DFT results

Formula	Case	Functional	Remark	Result
5-ML WSe2 with AbA/BcB/AbA/BaB/AbA interlayer registry	sites lettered from the bottom, anions in capitals	HSE06 on r2SCAN+rVV10 geometries	not checked against measurements	theoretical Eg 1.62 eV
Sr-substituted m-phase HfO2 (P21/c) with a Sr cation fraction of 3.12% and a compensating O-vacancy fraction of 1.56%	clamped to the polar phase's (001) plane at +3% biaxial strain, in its own lowest orientation, one quasi-random Hf31SrO63 cell	HSE06 on r2SCAN+rVV10 geometries	not checked against measurements	theoretical Eg (counting any defect levels) 5.47 eV
polar Pca2₁ ZrO2 with cation-site Sc and anion-site F fractions of 3.12% and 1.56% respectively	stress-free, one quasi-random Zr31ScO63F cell, uniform polarization reversal through the tetragonal structure	HSE06 on r2SCAN+rVV10 geometries	-	theoretical Eg (at the transition state) 5.80 eV
5-layer stack of BN in Ab Ca Ab Bc Cb stacking	sites lettered from the bottom, anions in capitals	HSE06 on r2SCAN+rVV10 geometries	not checked against measurements	theoretical Eg 5.44 eV
tetragonal (P42/nmc) HfO2 with Er on 6.25% of the cation sites and compensating vacancies on 1.56% of the O sites	clamped to the polar phase's (111) plane at 0% biaxial strain, in its own lowest orientation, one quasi-random Hf30Er2O63 cell	HSE06 on r2SCAN+rVV10 geometries	not checked against measurements; the tetragonal cell is distorted, and is tetragonal only on average; 4f levels left out	theoretical Eg (counting any defect levels) 6.15 eV
Si-substituted HfO2 with the tetragonal P42/nmc structure and an Si cation fraction of 6.25%	clamped to the polar phase's (001) plane at +3% biaxial strain, in its own lowest orientation, one quasi-random Hf30Si2O64 cell	DFT-LDA	not checked against measurements; the tetragonal cell is distorted, and is tetragonal only on average	theoretical Eg (counting any defect levels) 4.26 eV
a 5-layer stack of H-MoTe2 in AbA CaC AbA CaC AbA stacking	sites lettered from the bottom, anions in capitals	r2SCAN+rVV10	not checked against measurements	theoretical Eg 1.00 eV
perovskite BaTiO3 with 2 Ca for Ba in 8 formula units	one quasi-random cell, stress-free, space group P4mm	HSE06 on r2SCAN+rVV10 geometries	not checked against measurements	theoretical Eg 3.42 eV
In-substituted m-phase HfO2 (P21/c) with an In cation fraction of 6.25% and a compensating O-vacancy fraction of 1.56%	clamped to the polar phase's (001) plane at -2% biaxial strain, in its own lowest orientation, one quasi-random Hf30In2O63 cell	r²SCAN	not checked against measurements	theoretical Eg (counting any defect levels) 3.93 eV
polar orthorhombic (Pca21) Hf0.5Zr0.5O2 with W on 6.25% of the cation sites and compensating vacancies on 3.12% of the cation sites	stress-free, one quasi-random Zr15Hf14W2O64 cell	HSE06 on r2SCAN+rVV10 geometries	not checked against measurements	theoretical Eg (counting any defect levels) 3.90 eV
bulk monoclinic (P21/c) HfO2	clamped to the polar phase's lattice in its (001) plane, twofold axis a along the polar phase's long axis	RPBE on r2SCAN+rVV10 geometries	not checked against measurements	theoretical Eg 4.26 eV
tetragonal PbTiO3 with a 180° domain wall parallel to (100)	-	HSE06 on r2SCAN+rVV10 geometries	not checked against measurements	theoretical Eg (of a single domain, on the supercell's k-mesh) 2.92 eV; theoretical Eg (with the walls, on the supercell's k-mesh) 2.91 eV; valence band edge relative to the single-domain value -0.04 eV; ΔEc relative to a single domain -0.05 eV
perovskite-phase SrTiO3 with 1 yttrium substituted for titanium and 1 hydrogen interstitial for every 8 formula units	lowest arrangement found, stress-free, space group P1	DD-PBE0 on r2SCAN+rVV10 geometries	not checked against measurements	theoretical Eg 3.84 eV
rs-Ga0.75Sc0.25N with 12.5 cation% Gd	stress-free, one quasi-random Ga30Sc12Gd6N48 cell	HSE06 on r2SCAN+rVV10 geometries	this method missed its lab check; 4f levels left out	theoretical Eg (counting any defect levels) 2.63 eV
wz-GaN with a cation-site La concentration of 8.33%	(0001) film at +1% biaxial strain, one quasi-random Ga44La4N48 cell	HSE06 on r2SCAN+rVV10 geometries	this method missed its lab check	theoretical Eg (counting any defect levels) 2.75 eV
Ruddlesden-Popper Ca2TiO4	(001) film at +2% biaxial strain, space group P42/ncm	HSE06 on r2SCAN+rVV10 geometries	not checked against measurements	theoretical Eg 3.73 eV